monoclinic C7H6CoN4 (C2/c) was studied in r²SCAN+rVV10, where its electrons per atom (filled shells, H 1s) equals 0.7 and its band centre from the valence band top (filled shells, H 1s) equals -6.74 eV.